DFT results

tetragonal LaPd$_{2}$Si$_{2}$ (lanthanum palladium silicide) (I4/mmm)
functional: DFT (r2SCAN)
ρ (I ∥ a) at 300 K: 25 μΩ cm
electrical resistivity along the c axis at 300 K: 11 μΩ cm

tetragonal Zr$_{2}$IrSi$_{2}$ (zirconium iridium silicide) (P4/mbm)
functional: PBEsol + SOC
ρ (I ∥ a) at 300 K: 110 μΩ cm
electrical resistivity along the c axis at 300 K: 52 μΩ cm

hexagonal Co$_{3}$SnGe$_{2}$ (cobalt tin germanide) (P6/mmm)
functional: DFT (r2SCAN)
ρ (I ∥ a) at 300 K: 55 μΩ cm
electrical resistivity along the c axis at 300 K: 3.4 μΩ cm

hexagonal Mg$_{3}$Ir intermetallic (P6$_{3}$cm)
functional: DFT (r2SCAN)
ρ (I ∥ a) at 300 K: 12 μΩ cm
electrical resistivity along the c axis at 300 K: 13 μΩ cm